DFT results

trigonal HfPd₃Al₂ (P3̄m1, trigonal); GGA-PBEsol (remark: without LO-TO splitting); maximum zone-center phonon frequency (no LO-TO splitting) 307 cm⁻¹
monoclinic GeSb₂Se₄ (Cm, monoclinic); rev-vdW-DF2 (remark: doubtful: the gap is so narrow that the bands may be inverted); orientationally averaged effective hole mass (harmonic average) 0.163 m_0